When O at an interstitial site in Al<sub>4</sub>AsSb<sub>3</sub> (P-43m) (ordered alloy) is calculated with DD-RSH-CAM, the shortest O–Al bond length, q = +1 is 1.79 Å, the shortest O–Al bond length, q = 0 is 1.76 Å and the shortest O–Al bond length, q = -2 is 1.83 Å.